Computed values

HSE06 on r²SCAN geometries predicts that a Ga atom (bonded to 5 O; 2.55 Å from the defect) at interstitial H (charge -1; as a hydroxyl; nearest metals Ga at 2.6 Å, Zn at 2.6 Å, Zn at 2.8 Å, In at 2.9 Å and In at 3.1 Å) in glassy InGaZnO₄ (remark: such values missed their lab check; a learned potential made the glass; metals trap two of the electrons, and in HSE06 such forms are almost never as stable as charge +1) has a quadrupole coupling C_Q of ⁷¹Ga of -15.9 MHz.